First-principles data

DFT-r2SCAN run on K2 O8 Pt3 (C2/m) finished: calculated band gap = 0.00 eV